Simulation summary

A surface Co atom (bonded to 9 Co, and to B of the adsorbate; level with the adsorbate-free surface's top heavy atom; one of 3 alike) beside reacted BCl3 (split into BCl (on Co) and 2 × Cl (on Co)) on clean Co(0001) surface (surface concentration Γ = 1.19 nm⁻²) was studied in PBEsol ΔSCF on r²SCAN+rVV10 geometries (remark: its lab check passed, but had no case like this; its calibration, in a metal, may not carry over; other products may be lower; about the mean of a spin-split line), where its Co 2p3/2 core-level binding energy (CLBE, Fermi-level reference, aligned to one measured peak) equals 778.22 eV. A surface Co atom (bonded to 7 Si, and to C of the adsorbate; 0.5 Å below the adsorbate-free surface's top heavy atom) beside reacted hexafluorobutadiene (split into C4F5 (on Co and Si) and F (on Si)) on clean CoSi2(111) surface with Si–Co–Si trilayer termination (surface concentration Γ = 0.91 nm⁻²) was studied in r²SCAN ΔSCF on r²SCAN+rVV10 geometries (remark: its lab check passed, but had no case like this; its calibration, in a metal, may not carry over; other products may be lower), where its Co 2p3/2 core-level binding energy (CLBE, Fermi-level reference, aligned to one measured peak) equals 778.65 eV.